Calculated properties

According to ωB97X-D3(BJ), gaseous triplet Pt((CH3)3CNH)F5 (remark: a species has a lower, rearranged form; a species is a high-lying triplet, not what would really form) has an electric dipole magnitude of 9.45 D.

At the rev-vdW-DF2 level, gaseous Zn(C18H24N3)2 (C18H24N3 has SMILES CC(C)(C)c1cccc([N-]c2cccc(C(C)(C)C)n2)n1) (from the crystal with space group P21, 4 formula units per primitive cell) shows a magnitude of the molecular dipole of 1.86 D and an average length of the Zn–N bonds of 2.036 Å.

According to rev-vdW-DF2, gaseous ErB6C6H36N3, the monomer of Er2(C2H12B2N)6 (C2H12B2N has SMILES [BH3-][N+]([BH3-])(C)C) (from the crystal with space group Pna21, 4 formula units per primitive cell, an ordered model of a disordered crystal) has a magnitude of the molecular dipole of 0.02 D.

According to ωB97X-D3(BJ), gaseous Al(CH3CH2O)Cl2 has an electric dipole magnitude of 1.98 D.

According to ωB97M-V without VV10//ωB97X-D3(BJ), gaseous P(OH)(OiPr)2 (name: hydroxydiisopropoxyphosphine) has a permanent dipole moment (PDM) of 2.03 D.

At the rev-vdW-DF2 level, gaseous Fe(C17H29)(C13H19) (C17H29 has SMILES CC(C)(C)c1cc(C(C)(C)C)[c-](C(C)(C)C)c1, C13H19 has SMILES C=C(C)[CH-]C1=CCC2CC1C2(C)C) (from the crystal with space group P212121, 4 formula units per primitive cell) shows a magnitude of the molecular dipole of 1.02 D and an average length of the Fe–C bonds of 2.096 Å.

At the ωB97X-D3(BJ) level, gaseous Hf(OOH)F3 shows an electric dipole magnitude of 2.45 D.

According to ωB97X-D3(BJ), gaseous Ta(CH3)(OH)2Cl2 has an electric dipole magnitude of 1.48 D.